{"formula": "cleavage of hydrogen from surface-bound HN(CH3)2, with N(CH3)2 and H both staying adsorbed, on RuAl(100) terminated by aluminum", "xc": "rev-vdW-DF2", "remark": "not checked against measurements", "reaction energy for separately adsorbed reactants and products [eV]": -0.11}
{"formula": "indium zinc oxide (amorphous, 5 In per 1 Zn)", "case": "In atom (neighbours O at 2.09, 2.10, 2.20 and 2.25 Å; nearest metal In at 3.17 Å; 2.09 Å from the defect) with the most spin in its sphere at an O vacancy (charge +1; the missing O was bonded to 3 In; nearest metals In at 2.1 Å, In at 2.5 Å, In at 2.6 Å, In at 3.1 Å and In at 3.3 Å)", "xc": "DFT-r2SCAN", "remark": "not checked against measurements; a learned potential made the glass; it may ionize in a larger cell; this method's Ga and In couplings were 30 to 70% too small in two measured radicals; the isotropic part lacks core polarization; this form is never the stable one in HSE06", "¹¹⁵In Fermi contact hyperfine coupling [MHz]": 3430, "smallest-magnitude principal value of the ¹¹⁵In hyperfine tensor [MHz]": 3374, "¹¹⁵In hyperfine coupling tensor principal component (intermediate in magnitude) [MHz]": 3381, "¹¹⁵In HFCC (largest-magnitude principal component) [MHz]": 3535}
{"formula": "Sn-doped wurtzite ZnO with Sn on 4.17% of cation sites and charge-compensating vacancies on 4.17% of cation sites", "case": "stress-free, one quasi-random Zn44Sn2O48 cell", "xc": "r²SCAN+rVV10", "effective CN of Zn": 4.0, "mean Zn bond length [Å]": 1.965, "effective CN of Sn": 4.6, "mean Sn bond length [Å]": 2.023, "effective CN of O": 3.8, "mean O bond length [Å]": 1.969}
{"formula": "bare α-Al2O3(0001)", "case": "F atom (in F4W; bonded to W; one of 3 alike) of reacted WF6 (split into F4W (on Al and O) and 2 × F (on Al)), coverage 0.73 per nm²", "xc": "r²SCAN ΔSCF on r²SCAN+rVV10 geometries", "remark": "not checked against measurements; other products may be lower; less sure, as electrons probably drifted into a level that the hole pulls down", "F 1s core-level shift (CLS) from the line of F bound to W in gas-phase WF6 [eV]": -2.89, "F 1s final-state shift (screening part only) vs. W-bonded F in WF6(g) [eV]": -1.56}
{"formula": "wurtzite GaN with Sc on 66.7% of the cation sites", "case": "stress-free, one quasi-random Sc32Ga16N48 cell", "xc": "r²SCAN+rVV10", "a lattice parameter [Å]": 3.549, "c [Å]": 4.637}
{"formula": "gas-phase reaction ZnMe(NEtMe) → ZnMe + NEtMe", "xc": "a collision-limit estimate on CCSD(T)//PBE0-D3(BJ)", "remark": "not checked against measurements", "log10 of the upper-bound first-order rate constant (s⁻¹) in the high-pressure limit at 200 °C": -16.3, "log10 of the upper-bound first-order rate constant (s⁻¹) in the high-pressure limit at 300 °C": -10.2, "log10 of the upper-bound first-order rate constant (s⁻¹) in the high-pressure limit at 400 °C": -5.9}
{"formula": "O vacancy filled by one H in amorphous In-Ga-Zn oxide, In:Ga:Zn atomic ratio 10:1:1", "case": "Fermi level at the conduction band minimum, against ½O2 and ½H2", "xc": "HISS", "remark": "a learned potential made the glass; not checked against measurements", "std. dev. of formation energy over sites, q = +1 [eV]": 0.33}
{"formula": "gaseous AsCl2(SMe)", "case": "name: dichloro(methanethiolato)arsine", "xc": "ωB97M-V//ωB97X-D3(BJ)", "energy of the optimised cation relative to the vertically ionised molecule [eV]": -0.38, "change in anion energy upon geometry optimization from the neutral structure [eV]": -1.47}
{"formula": "underdense amorphous InGaZnO4 of density 4.75 g/cm³", "case": "O atom (bonded to 1 Ga and 3 Zn; 3.24 Å from the defect) at interstitial H (charge -1; as a hydroxyl; nearest metals Ga at 2.4 Å, Ga at 2.5 Å, Zn at 2.5 Å, Zn at 3.2 Å and In at 3.4 Å)", "xc": "LAK on r²SCAN geometries", "remark": "such values missed their lab check; a learned potential made the glass; metals trap two of the electrons, and in HSE06 such forms are almost never as stable as charge +1; includes a lasting rearrangement of the glass", "¹⁷O NMR quadrupolar coupling parameter C_Q [MHz]": -1.90}
{"formula": "bare Ru(0001)", "case": "reaction Ru(tmm)(CO)3 → Ru(tmm)(CO)2* + CO* (Ru(tmm)(CO)3 = tricarbonyl(trimethylenemethane)ruthenium) at a full inhibitor layer of butanal (bound by butanal → C4H7O* + ½ H2; 3.8 per nm²), 1.57 nm² cell", "xc": "optB88-vdW//r²SCAN+rVV10", "remark": "not checked against measurements; the inhibitors move aside, over an unknown barrier", "energy change of reaction from isolated reactants to adsorbed products [eV]": -0.57}
{"formula": "neutral H atom interacting with a neutral Mn atom in vacuum", "case": "lowest electronic state found", "xc": "scalar-relativistic r²SCAN", "highest occupied molecular orbital energy at a separation of 0.6 Å [eV]": -4.77, "highest occupied molecular orbital energy at a separation of 0.7 Å [eV]": -4.68, "highest occupied molecular orbital energy at a separation of 0.8 Å [eV]": -4.55, "highest occupied molecular orbital energy at a separation of 0.9 Å [eV]": -4.41, "highest occupied molecular orbital energy at a separation of 1 Å [eV]": -4.29, "highest occupied molecular orbital energy at a separation of 1.1 Å [eV]": -4.19}
{"formula": "bare cubic TaN(100), distorted", "case": "C atom (bonded to 3 H and C; one of 2 alike) of intact adsorbed iPrOH, coverage 0.65 per nm²", "xc": "RPBE ΔSCF on r²SCAN+rVV10 geometries", "remark": "not checked against measurements; the thin slab distorts; the surface is metastable, as it has a lower form; the slab is probably too thin, so it may be 0.4 eV off; the hole is probably overscreened in this small cell", "core-level C 1s binding-energy shift (relative to C bonded to 3 H and C in gaseous iPrOH, after adding the adsorbate-free surface's work function) [eV]": -1.29}
{"formula": "Langmuir–Hinshelwood reaction between SiH4* and Cl* giving SiH3* and HCl* on Si-terminated TiSi(210) (axis convention b < c < a)", "xc": "optB88-vdW//rev-vdW-DF2", "remark": "not checked against measurements", "reaction energy for separately adsorbed reactants and products [eV]": 1.27}
{"formula": "bare NiAl(110)", "case": "F atom (bonded to 2 Al of the surface) of reacted WF6 (split into F5W (on Al and Ni) and F (on Al)), coverage 1.08 per nm²", "xc": "r²SCAN+rVV10", "remark": "other products may be lower", "shortest adsorbate–surface F–Al distance [Å]": 1.82, "maximum bond length r_max(F–Al_surf) [Å]": 1.93, "vertical offset Δz from the highest non-H atom of the pre-adsorption surface [Å]": 1.5}
{"formula": "SiF2 adsorbed on fluorinated monoclinic HfO2(-111), with 18.3 F per nm²", "case": "coverage 0.76 per nm², intact", "xc": "r²SCAN+rVV10", "remark": "not checked against measurements; the surface is metastable, as it has a lower form; a bond of the surface opens", "E_ads (negative for stable adsorption) [eV]": -0.97}
{"formula": "gaseous GeMe3", "case": "name: trimethylgermanium", "xc": "ωB97M-V without VV10//ωB97X-D3(BJ)", "remark": "not checked against measurements", "isotropic static electronic polarizability [Å3]": 11.3}
{"formula": "the transition state of the gas-phase silylation SiHCl3 + Si2H6 → SiH3SiCl3 + SiH4", "case": "singlet path", "xc": "ωB97X-D3(BJ)", "distance between the Si and H atoms of the bond being broken [Å]": 1.59, "Mayer bond order for the Si-H bond being cleaved": 0.51, "Si–Si distance of the bond being broken [Å]": 2.60, "Mayer BO (Si-Si, breaking)": 0.46, "Si···Si distance (forming bond) [Å]": 2.58, "MBO(Si–Si) for the bond being formed": 0.51}
{"formula": "indium zinc oxide (amorphous, 2 In per 1 Zn)", "case": "O atom (bonded to 3 In; 3.85 Å from the defect) at interstitial H (charge -1; as H on metal; nearest metals Zn at 1.7 Å, In at 1.8 Å, Zn at 3.0 Å, In at 3.2 Å and In at 3.3 Å)", "xc": "DFT-r2SCAN", "remark": "not checked against measurements; a learned potential made the glass; usually not the lowest form at this charge; without the cell's charged background, about 0.2 eV higher per unit of positive charge; with the core hole its sign may differ", "O 1s binding energy shift in the initial-state approximation, relative to the O mean in the pristine film [eV]": -0.43, "O 1s binding energy shift in the initial-state approximation, relative to the same atom without the defect [eV]": 0.04}
{"formula": "gaseous BCl2(NH3)", "case": "name: amminedichloroboron", "xc": "ωB97M-V//ωB97X-D3(BJ)", "contribution of boron 2s atomic orbitals to the molecular orbital holding the excess electron in the dissociated anion [%]": 42, "contribution of boron 2p atomic orbitals to the molecular orbital holding the excess electron in the dissociated anion [%]": 28, "contribution of chlorine 3p atomic orbitals to the molecular orbital holding the excess electron in the dissociated anion [%]": 20, "contribution from outside the free atoms' occupied shells to the added electron's orbital in the fragmented anion [%]": 8, "root-mean-square radius of the orbital occupied by the excess electron in the dissociated anion [Å]": 1.8}
{"formula": "amorphous 2:1:2 indium-gallium-zinc oxide", "case": "O atom (bonded to 1 In, 2 Ga and 1 Zn; to 1 In and 2 Ga without the defect; 2.94 Å from the defect) at an O vacancy holding one H (charge +1; as H on metal; the missing O was bonded to 1 In and 2 Ga; nearest metals Ga at 2.1 Å, Ga at 2.4 Å, In at 2.7 Å, Zn at 3.2 Å and Zn at 3.2 Å)", "xc": "DFT-r2SCAN", "remark": "not checked against measurements; a learned potential made the glass; without the cell's charged background, about 0.2 eV higher per unit of positive charge; with the core hole its sign may differ", "O 1s binding energy shift in the initial-state approximation, relative to the O mean in the pristine film [eV]": 0.20, "O 1s binding energy shift in the initial-state approximation, relative to the same atom without the defect [eV]": 0.09}
{"formula": "amorphous In-Ga-Zn oxide (In:Ga:Zn = 1:1:2)", "case": "Zn atom (bonded to 4 O at 1.97 to 2.16 Å), defect-free, quenched sample 2", "xc": "DFT-r2SCAN", "remark": "such values missed their lab check; a learned potential made the glass", "⁶⁷Zn NQCC (C_Q) [MHz]": 19.6, "quadrupolar asymmetry": 0.29}
{"formula": "LiNbO3-type LiTaO3", "case": "point defect F_i", "xc": "DD-RSH-CAM", "distance between F and its nearest neighbor Li in the -1 charge state [Å]": 1.78}
{"formula": "the reaction SiF3CH3* → SiF2CH3* + F* on Si-terminated MnP-type RhSi(011) (axes b < a < c)", "xc": "harmonic transition-state theory on RPBE//rev-vdW-DF2", "base-10 logarithm of the per-site reverse rate constant in s⁻¹ at 300 °C and unit coverages": 0.3, "log10 of the probability of reaction per surface impingement from the gas at 300 °C": -14.6}
{"formula": "model SiOCH: methylated a-SiO2, 2.8 Si-CH3 nm⁻², 1.4 OH nm⁻²", "case": "reaction O-H* + MoCl5 → O-MoCl4* + HCl at a full inhibitor layer of butylphosphonic acid (bound by BuPO3H2 + OH* → PC4H10O3* + H2O; 0.7 per nm²), 1.45 nm² cell, gas at 10 Pa", "xc": "transition-state theory on optB88-vdW//r²SCAN+rVV10", "remark": "not checked against measurements; one patch of a glass that a learned potential made; the slab may have a lower form; with estimated vibrations", "base-10 logarithm of the per-site net rate in s⁻¹ at 250 °C, assuming no competing reactions": -14.7, "base-10 logarithm of the per-site net rate in s⁻¹ at 400 °C, assuming no competing reactions": -11.4, "base-10 logarithm of the per-site net rate in s⁻¹ at 550 °C, assuming no competing reactions": -9.4}